Calculated properties

Ta$_2$WCu [P4/mmm, #123] was studied in r2SCAN, where its Im ε$_{inter}$ at ħω = 3 eV equals 18 and its Im ε$_{inter}$ at ħω = 5 eV equals 14.
Within r2SCAN, SrNi$_2$Pt [R-3m, #166] is found to have an Im ε$_{inter}$ at ħω = 3 eV of 8.9 and an Im ε$_{inter}$ at ħω = 5 eV of 5.6.
Ca$_2$Rh$_3$PdGe$_4$ [P-4m2, #115] was studied in r2SCAN, where its Im ε$_{inter}$ at ħω = 0.5 eV equals 100, its Im ε$_{inter}$ at ħω = 0.75 eV equals 64, its Im ε$_{inter}$ at ħω = 1 eV equals 37, its Im ε$_{inter}$ at ħω = 1.25 eV equals 36, its Im ε$_{inter}$ at ħω = 1.5 eV equals 21 and its Im ε$_{inter}$ at ħω = 2 eV equals 8.2.
Within r2SCAN, Pd5CdAs [P4/mmm] is found to have an Im ε$_{inter}$ at ħω = 3 eV of 10 and an Im ε$_{inter}$ at ħω = 5 eV of 4.6.
Within r2SCAN, La$_5$Ru$_2$Ga [I4/mcm, #140] is found to have an Im ε$_{inter}$ at ħω = 0.5 eV of 56, an Im ε$_{inter}$ at ħω = 0.75 eV of 60, an Im ε$_{inter}$ at ħω = 1 eV of 51, an Im ε$_{inter}$ at ħω = 1.25 eV of 40, an Im ε$_{inter}$ at ħω = 1.5 eV of 34 and an Im ε$_{inter}$ at ħω = 2 eV of 26.
rock-salt SnAs [Fm-3m] was studied in r2SCAN, where its Im ε$_{inter}$ at ħω = 0.5 eV equals 0.00, its Im ε$_{inter}$ at ħω = 0.75 eV equals 0.00, its Im ε$_{inter}$ at ħω = 1 eV equals 0.33, its Im ε$_{inter}$ at ħω = 1.25 eV equals 4.0, its Im ε$_{inter}$ at ħω = 1.5 eV equals 30 and its Im ε$_{inter}$ at ħω = 2 eV equals 52.
Sc$_3$Pd$_{12}$Bi [P4/mmm, #123] was studied in r2SCAN, where its Im ε$_{inter}$ at ħω = 0.5 eV equals 45, its Im ε$_{inter}$ at ħω = 0.75 eV equals 39, its Im ε$_{inter}$ at ħω = 1 eV equals 28, its Im ε$_{inter}$ at ħω = 1.25 eV equals 23, its Im ε$_{inter}$ at ħω = 1.5 eV equals 22 and its Im ε$_{inter}$ at ħω = 2 eV equals 26.
Ca$_2$Ir$_4$Ga$_3$Ge [P-4m2, #115] was studied in r2SCAN, where its Im ε$_{inter}$ at ħω = 3 eV equals 11 and its Im ε$_{inter}$ at ħω = 5 eV equals 5.6.
Within r2SCAN, Na$_2$CoTe$_2$F [P-3m1, #164] is found to have an Im ε$_{inter}$ at ħω = 0.5 eV of 0.02, an Im ε$_{inter}$ at ħω = 0.75 eV of 0.15, an Im ε$_{inter}$ at ħω = 1 eV of 5.9, an Im ε$_{inter}$ at ħω = 1.25 eV of 13, an Im ε$_{inter}$ at ħω = 1.5 eV of 12 and an Im ε$_{inter}$ at ħω = 2 eV of 11.
LaCuAl2 [Cmcm] was studied in r2SCAN, where its Im ε$_{inter}$ at ħω = 0.5 eV equals 47, its Im ε$_{inter}$ at ħω = 0.75 eV equals 32, its Im ε$_{inter}$ at ħω = 1 eV equals 21, its Im ε$_{inter}$ at ħω = 1.25 eV equals 18, its Im ε$_{inter}$ at ħω = 1.5 eV equals 18 and its Im ε$_{inter}$ at ħω = 2 eV equals 16.
Within r2SCAN+rVV10, InSn$_2$Bi [P4/mmm, #123] is found to have an Im ε$_{inter}$ at ħω = 0.5 eV of 112, an Im ε$_{inter}$ at ħω = 0.75 eV of 57, an Im ε$_{inter}$ at ħω = 1 eV of 42, an Im ε$_{inter}$ at ħω = 1.25 eV of 33, an Im ε$_{inter}$ at ħω = 1.5 eV of 27 and an Im ε$_{inter}$ at ħω = 2 eV of 19.
AgIn5Te8 [F-43m] was studied in r2SCAN+rVV10, where its Im ε$_{inter}$ at ħω = 0.5 eV equals 2.1, its Im ε$_{inter}$ at ħω = 0.75 eV equals 1.9, its Im ε$_{inter}$ at ħω = 1 eV equals 3.1, its Im ε$_{inter}$ at ħω = 1.25 eV equals 4.0, its Im ε$_{inter}$ at ħω = 1.5 eV equals 4.3 and its Im ε$_{inter}$ at ħω = 2 eV equals 5.5.
Within r2SCAN, HfMnFe$_4$ [F-43m, #216] is found to have an Im ε$_{inter}$ at ħω = 0.5 eV of 80, an Im ε$_{inter}$ at ħω = 0.75 eV of 59, an Im ε$_{inter}$ at ħω = 1 eV of 50, an Im ε$_{inter}$ at ħω = 1.25 eV of 37, an Im ε$_{inter}$ at ħω = 1.5 eV of 30 and an Im ε$_{inter}$ at ħω = 2 eV of 29.
Within r2SCAN, TiFeAl$_5$ [P4/mmm, #123] is found to have an Im ε$_{inter}$ at ħω = 3 eV of 15 and an Im ε$_{inter}$ at ħω = 5 eV of 14.
nickel palladium aluminum arsenide (Ni4PdAlAs) [P4/mmm, no. 123] was studied in r2SCAN, where its Im ε$_{inter}$ at ħω = 0.5 eV equals 24, its Im ε$_{inter}$ at ħω = 0.75 eV equals 39, its Im ε$_{inter}$ at ħω = 1 eV equals 68, its Im ε$_{inter}$ at ħω = 1.25 eV equals 54, its Im ε$_{inter}$ at ħω = 1.5 eV equals 43 and its Im ε$_{inter}$ at ħω = 2 eV equals 23.
Within r2SCAN, La$_2$Cu$_3$GaAl$_4$ [P-4m2, #115] is found to have an Im ε$_{inter}$ at ħω = 0.5 eV of 58, an Im ε$_{inter}$ at ħω = 0.75 eV of 30, an Im ε$_{inter}$ at ħω = 1 eV of 22, an Im ε$_{inter}$ at ħω = 1.25 eV of 20, an Im ε$_{inter}$ at ħω = 1.5 eV of 19 and an Im ε$_{inter}$ at ħω = 2 eV of 21.